| crystal | symmetry | system | method | remark | result |
|---|---|---|---|---|---|
| SnGeSi2O8 | P1 | +1% biaxial strain in the (001) plane, other dimensions held | DFT (PBE) | doubtful | hole mass (harmonic mean over directions) 2.886 m_e |
| Fe2Co2Al2O9 | Pbam | - | PBE+U | - | largest spin moment on one atom 4.200 μB |